[LDA] MoIn2B2 (Imm2): electronic density of states near the Fermi level (within about 0.2 eV) = 0.309 states/eV per atom
[PBE] Ag2CuSn intermetallic (Pm, no. 6): electronic density of states near the Fermi level (within about 0.2 eV) = 0.293 states/eV per atom
[PBEsol] Hf3ZrN4 (Cmmm), on the lattice of Hf3TiN4: electronic density of states near the Fermi level (within about 0.2 eV) = 0.301 states/eV per atom, G_VRH = 184.9 GPa, polycrystalline Young's modulus (Hill) = 470.6 GPa, νH = 0.273, polycrystalline longitudinal sound velocity = 6.758 km s⁻¹, polycrystalline transverse sound velocity = 3.779 km s⁻¹
[PBEsol] hafnium tungsten carbide Hf4WC5 (R-3m, no. 166), uniaxial strain ∥ [0001]: +2.4%, transverse dimensions constant: electronic density of states near the Fermi level (within about 0.2 eV) = 0.193 states/eV per atom, E_strain = 10.70 meV per atom, σ_uniaxial (tensile > 0) = 12.18 GPa